Formula	Space group	Functional	Result
ZrMo2O8	Pmn21	DFT (r2SCAN)	Zr 4d orbital occupancy per atom 1.6; mean energy of the filled zirconium 4d states measured from the valence band edge -3.00 eV; Mo 4d orbital occupancy per atom 3.4; mean energy of the filled molybdenum 4d states measured from the valence band edge -3.56 eV; O 2p orbital occupancy per atom 4.7; mean energy of the filled oxygen 2p states measured from the valence band edge -1.87 eV
α-EuB2O4	-	hybrid DFT (HSE06)	computed bandgap 2.47 eV
RbNaPu2Br8	P2/m	hybrid DFT (HSE06)	computed bandgap 3.44 eV
K4O(NO2)2	Ccce	DFT (r2SCAN)	c-axis hole effective mass 1.3 m_0; m*h,a 1.3 m_0
intermetallic YSc2Ni	Pnma	DFT (r2SCAN)	elastic tensor component C44 20.5 GPa; elastic tensor component C55 32.5 GPa; elastic tensor component C66 27.0 GPa
cesium cobalt iodide Cs3CoI5	Pnma	r2SCAN+U+rVV10 shifted to the HSE06 gap	photon energy at which the direct absorption coefficient reaches 1 μm⁻¹ 3.41 eV; computed absorption onset energy minus bandgap 0.13 eV; photon energy at which the direct absorption coefficient reaches 10 μm⁻¹ 3.79 eV; absorption coefficient at 589 nm from direct transitions 0.00 per μm; photovoltaic efficiency limit of a 0.5 μm film from direct optical transitions 1.6 %
YIrSn2	Cmcm	DFT (r2SCAN)	computed bandgap 0.00 eV
intermetallic ThAu2	P6/mmm	DFT (r2SCAN)	volume-normalised absorption cross-section of a small spherical particle in water over 400–700 nm 22 μm²/μm³; volume-normalised absorption cross-section of a small spherical particle in water over 700–1350 nm 5.2 μm²/μm³
TmNiGa4	Cmcm	DFT (r2SCAN)	volume-normalised absorption cross-section of a small spherical particle in water over 400–700 nm 11 μm²/μm³; volume-normalised absorption cross-section of a small spherical particle in water over 700–1350 nm 3.9 μm²/μm³
iron gallium oxide Fe11Ga13O32	P-1	r2SCAN+U shifted to the HSE06 gap	principal refractive index at 589 nm (13° from a) 1.90; refractive index n for 589 nm light polarised at 28° to the c axis 2.09; refractive index at 589 nm in a direction 41° from the b axis 2.16
ZrPdCu2	Cmcm	DFT (r2SCAN)	average imaginary part of the interband relative permittivity (800–2500 nm) 25
intermetallic Sc5MnPt6	Immm	DFT (r2SCAN)	Sc 3d orbital occupancy per atom 1.8; band center ε_3d − EF of occupied Sc states -3.15 eV; Mn 3d orbital occupancy per atom 5.4; band center ε_3d − EF of occupied Mn states -3.59 eV; Pt 5d orbital occupancy per atom 9.0; band center ε_5d − EF of occupied Pt states -3.77 eV
intermetallic CaNi3Ga2	P6/mmm	DFT (r2SCAN)	wavelength of the dip in R(λ) 400 nm; reflectivity at the dip wavelength 34 %
intermetallic NbPd4Cu	C2/m	DFT (r2SCAN)	formation enthalpy -0.31 eV/atom
intermetallic Zr2Ti3Co4	P2_1/c	DFT (r2SCAN)	average Bader volume of Zr 14.8 Å3; average Bader volume of Ti 10.6 Å3; average Bader volume of Co 18.3 Å3
GeVSe3	P2_1/m	r2SCAN+rVV10	net magnetic moment μ 0.00 Bohr magnetons per atom
C7H6Cl2O3S	P-1	r2SCAN+rVV10	hole effective mass along a direction 19° from [10−1] 4.3 m_0; hole effective mass along a direction 10° from [101] 6.5 m_0
intermetallic BaCa3Zn2	P4mm	DFT (r2SCAN)	average Bader volume of Ba 36.8 Å3; average Bader volume of Ca 22.4 Å3; average Bader volume of Zn 47.3 Å3
intermetallic ScTaPt6	P4/mmm	DFT (r2SCAN)	Drude plasma energy ħΩ_p 2.11 eV; r.m.s. Fermi speed 5.24 ×10⁵ m/s; product of resistivity and mean free path 67.7 ×10⁻¹⁶ Ω m²; smallest principal plasma frequency 2.09 eV; largest principal value of ωp 2.12 eV; resistivity scaling figure of merit ρλ for the best axis 67.7 ×10⁻¹⁶ Ω m²
intermetallic Ag2In4Ga	C2/m	DFT (r2SCAN)	shear modulus μ 14.4 GPa; Young's modulus 39.7 GPa; ν 0.38; volumetric mass density 7.79 g cm⁻³; inverse volume compressibility 53.9 GPa; universal anisotropy 0.88
KEu(SO4)F	P-1	DFT (r2SCAN)	mean net atomic charge of K from Bader analysis 0.88 e; mean net atomic charge of Eu from Bader analysis 1.69 e; mean net atomic charge of S from Bader analysis 4.06 e; mean net atomic charge of O from Bader analysis -1.45 e; mean net atomic charge of F from Bader analysis -0.82 e
strontium palladium bismuth antimonide Sr2Pd4BiSb3	P-4m2	DFT (r2SCAN)	magnitude of the Bi quadrupole coupling constant 553 MHz; highest zero-field quadrupole resonance frequency of the Bi nuclei 92.2 MHz
KTlF4	P31	r2SCAN shifted to the HSE06 gap	n(E ⊥ c) at 589 nm 1.60; refractive index nc at 589 nm 1.57
La2CSe	R-3m	DFT (r2SCAN)	average Bader volume of La 22.1 Å3; average Bader volume of C 22.6 Å3; average Bader volume of Se 32.7 Å3
LiPr(SO4)2	P2_1/c	DFT (r2SCAN)	average Bader volume of Li 3.3 Å3; average Bader volume of Pr 16.6 Å3; average Bader volume of S 3.4 Å3; average Bader volume of O 16.0 Å3
Sr2Rh2P	C2/c	DFT (r2SCAN)	V/N 22.0 Å3/atom
intermetallic Sr2MgIn	Fm-3m	DFT (r2SCAN)	average Bader volume of Sr 23.3 Å3; average Bader volume of Mg 37.3 Å3; average Bader volume of In 54.0 Å3
ScI2Br	Immm	r2SCAN + spin-orbit coupling	spin splitting of the valence band 0.00 meV; spin-splitting coefficient αVB 0.00 eV Å; spin splitting ΔCB 0.00 meV; CB spin-splitting coefficient α 0.00 eV Å
intermetallic Ba8AgZn2	C2/m	DFT (r2SCAN)	Ba 5d partial density of states at the Fermi level per eV per Ba atom 1.11; Ag 4d partial density of states at the Fermi level per eV per Ag atom 0.033; Zn 3d partial density of states at the Fermi level per eV per Zn atom 0.004
calcium palladium fluoride CaPd2F11	I4/mcm	DFT (r2SCAN)	Pd 4d orbital occupancy per atom 7.4; band center ε_4d − EF of occupied Pd states -3.88 eV; F 2p orbital occupancy per atom 5.5; band center ε_2p − EF of occupied F states -2.51 eV
Li2Cd3(SeO3)4	P-1	DFT (r2SCAN)	average Bader volume of Li 3.2 Å3; average Bader volume of Cd 14.9 Å3; average Bader volume of Se 17.2 Å3; average Bader volume of O 15.6 Å3
thallium barium silver oxide Tl2Ba2AgO6	C2/m	DFT (r2SCAN)	ε1 at 633 nm 4.6; imaginary part of the relative permittivity at 633 nm 0.57